Calculated properties

Within r²SCAN+D4, O (P42/mnm) (at 6 GPa) is found to have a highest spin moment of any atom of 0.829 Bohr magnetons and an optical transition energy (median) of 15.38 eV.